[r²SCAN] amorphous indium-zinc oxide (1:5 In:Zn), Zn atom (bonded to 5 O; 3.22 Å from the defect) at interstitial H (charge +1; as a hydroxyl; nearest metals In at 2.5 Å, Zn at 2.5 Å, Zn at 2.6 Å, Zn at 2.8 Å and Zn at 2.8 Å) (remark: such values missed their lab check; a learned potential made the glass; includes a lasting rearrangement of the glass; the sign means little, as η is near 1): quadrupole coupling C_Q of ⁶⁷Zn = 6.8 MHz, field-gradient asymmetry η = 1
[PBEsol on r2SCAN+rVV10 geometries] a free-standing (111) film of 6 cation layers cut from polar orthorhombic (Pca21) Hf0.5Zr0.5O2, polar axis c, Hf and Zr in alternate planes, with 1 × (OH⁻ added on the positive face and H⁺ added on the negative face), doped with 1 Ge for Hf per 45 Å² cell, dopants in the outermost cation layer at the polarization's positive face (remark: not checked against measurements): solution energy (taking up rutile GeO2 and giving off monoclinic HfO2) = 0.276 eV per Ge
[r2SCAN+rVV10] adsorbate-free GaAs(110), etch step *GaBr + Br2(g) → *GaBr-Br + Br (on 1 As), where Br is shared with Ga (Br2 splitting its Br-Br bond; once the site has reacted with 1 Br2), 1.35 nm² cell: change in the cell's outward dipole (with the products adsorbed, from the surface before the step) = 0.06 e Å
[B2GP-PLYP-D3(BJ)//ωB97X-D3(BJ)] the gas-phase dissociative electron attachment e⁻ + Ti(NMe2)3(OSiH3) → Ti(NMe2)3 + SiH3O⁻ (remark: not checked against measurements): thermochemical threshold energy at 0 K = 2.47 eV